ScNi (Pm-3m, No. 221) by r2SCAN+rVV10 -> electronic density of states near the Fermi level (within about 0.2 eV) 0.647 states/eV per atom, Fermi-surface average of vF 6.100 10⁵ m/s
Mo2Cu3Ag3 (Amm2, No. 38) by r²SCAN -> calculated band gap Eg 0.00 eV
CaYRh2 (Fm-3m, No. 225) by r2SCAN+SOC -> electronic density of states near the Fermi level (within about 0.2 eV) 0.351 states/eV per atom, Fermi-surface average of vF 8.125 10⁵ m/s
LiHfIrSn (F-43m) by PET-OMat-S (machine-learned potential) -> bulk modulus 144 GPa
NaSbO2 (C2/c) by PBEsol (remark: doubtful: it relaxed to a cell whose proportions differ from the given one's by over 8%) -> εs 15.2
PdCuZn (I4mm, No. 107) by AM05 -> calculated band gap Eg 0.00 eV
BaBi2O4 (R-3m, No. 166) by optB88-vdW -> mh* (harmonic average over directions) 1.037 m₀, stiffness matrix element C11 99.58 GPa, stiffness matrix element C12 85.17 GPa, stiffness matrix element C13 35.33 GPa, stiffness matrix element C33 67.91 GPa
NaCu2PSe4 (I-42m, No. 121) by PET-OMAD-S (machine-learned potential) -> E_form -0.32 eV atom⁻¹
ordered Sn0.25Si1.25Ge0.5C (P3m1, No. 156) by PBEsol -> electronic density of states near the Fermi level (within about 0.4 eV) 0.182 states/eV per atom, modulus of rigidity (Hill average) 35.55 GPa, isotropic Young's modulus in the Voigt–Reuss–Hill (VRH) scheme 97.70 GPa, stiffness matrix element C11 198.4 GPa, stiffness matrix element C12 61.75 GPa, stiffness matrix element C13 97.45 GPa
Ti8In (I4/mmm, No. 139) by r²SCAN (remark: without LO-TO splitting) -> highest phonon wavenumber at q = 0 (without LO–TO splitting) 270 1/cm
ordered ScP0.25As0.75 (Cmmm, No. 65), +1.5% strain applied along the [010] axis by r2SCAN-L -> calculated band gap Eg 0.00 eV
NbMoS3Se (P3m1), +1.5% uniaxial strain along [11-20] by LDA -> electronic density of states near the Fermi level (within about 0.2 eV) 0.461 states/eV per atom, strain energy 2.033 meV atom⁻¹, uniaxial stress (+ tensile, − compressive) 2.573 GPa